Calculated properties

1. Sc<sub>2</sub>InGa<sub>3</sub>N<sub>6</sub> [Pm]: HSE06 theoretical band gap 1.64 eV
2. ZrSi<sub>2</sub>O<sub>6</sub> [P-31m], same cell size and shape as ZrGe<sub>2</sub>O<sub>6</sub>: HSE06 theoretical band gap 4.90 eV
3. Ba<sub>3</sub>InN [Pm-3m]: TM theoretical band gap 0.00 eV
4. Sr<sub>2</sub>CdAsSb [Cmc2<sub>1</sub>]: HSE06 theoretical band gap 0.96 eV
5. AlPSiSe [P3m1]: PBEsol+D3(BJ) (remark: doubtful: the gap is so narrow that the bands may be crossed or inverted) theoretical band gap 0.13 eV
6. ScLiO2 [R-3m]: HSE03 theoretical band gap 5.06 eV
7. Ti<sub>2</sub>W<sub>7</sub> [P-3m1]: PBEsol theoretical band gap 0.00 eV
8. SnGe3O8 [C2/m]: HSE06 theoretical band gap 3.33 eV
9. ordered Zr<sub>2</sub>Si<sub>0.75</sub>Ge<sub>0.25</sub> [P422]: HSE06 theoretical band gap 0.00 eV
10. TiSiC<sub>2</sub> [P3m1], pressure: 6 GPa: GLLB-SC theoretical band gap 2.05 eV
11. Cu2CdGeTe4 [I-42m], +0.8% uniaxial strain along [001]: evGW@r2SCAN theoretical band gap 0.33 eV
12. lead(II) selenide (PbSe) [I4/mmm], pressure: 2 GPa: HSEsol theoretical band gap 0.65 eV; vs observed: PbSe (phase not stated) at ambient pressure: band gap 0.27 eV (300 K, direct, at L point)
13. ordered GeI<sub>1.25</sub>Br<sub>0.75</sub> [Cm]: HSE06 theoretical band gap 2.58 eV
14. Ta2O5 [Cmmm], +1.8% shear strain between [100] and [010]: revPBE0 theoretical band gap 4.46 eV; vs observed: unstrained Ta2O5 (phase not stated): band gap 3.9 eV
15. Lu<sub>3</sub>Zn<sub>2</sub>Ga [P4/mmm], same cell size and shape as Y<sub>3</sub>Zn<sub>2</sub>Ga: HSE06 theoretical band gap 0.00 eV
16. BaPbWO6 [P312], at 4 GPa: HISS theoretical band gap 3.34 eV